{"compound": "H1 In1 S1 Se1", "space_group": "Cmc21", "method": "r2SCAN+rVV10", "nearest neighbours (H–S) [Å]": 1.36, "nearest neighbours (In–S) [Å]": 2.63, "nearest neighbours (In–Se) [Å]": 2.63}
{"compound": "Ge1 La1 N1 Ni2", "space_group": "Cmcm", "method": "r2SCAN", "nearest neighbours (Ni–N) [Å]": 1.93, "nearest neighbours (Ni–Ge) [Å]": 2.41, "nearest neighbours (La–N) [Å]": 2.58}
{"compound": "Ba1 Br4 H2", "space_group": "Fdd2", "method": "r2SCAN+rVV10", "nearest neighbours (H–Br) [Å]": 1.57, "nearest neighbours (Ba–Br) [Å]": 3.22}
{"compound": "Sc-Ir-In compound Sc2IrIn8", "space_group": "P4/mmm", "method": "r2SCAN", "nearest neighbours (Ir–In) [Å]": 2.73, "nearest neighbours (In–In) [Å]": 3.02, "nearest neighbours (Sc–In) [Å]": 3.14}